Computed values

At the ωB97X-D3(BJ) level, gaseous ScI2⁻ (singlet, anion of: scandium diiodide) shows a Hirshfeld charge on the Sc atom of -0.17 e and a Hirshfeld charge on each I atom of -0.41 e.

According to ωB97X-D3(BJ), gaseous ScH⁻ (doublet, anion of: scandium monohydride) has a Hirshfeld charge on the Sc atom of -0.68 e, a Hirshfeld charge on the H atom of -0.32 e, a Hirshfeld spin population on the Sc atom of 1.00 and a Hirshfeld spin population on the H atom of 0.00.

According to ωB97X-D3(BJ), gaseous Sc(OMe)3 (name: trimethoxoscandium) has a Hirshfeld charge on the Sc atom of 0.84 e and a Hirshfeld charge on each methoxo ligand of -0.28 e.

According to ωB97X-D3(BJ), gaseous ScCl2(NCO) (name: dichloro(isocyanato)scandium) has a Hirshfeld charge on the Sc atom of 0.79 e, a Hirshfeld charge on each Cl atom of -0.24 e and a Hirshfeld charge on the isocyanato ligand of -0.31 e.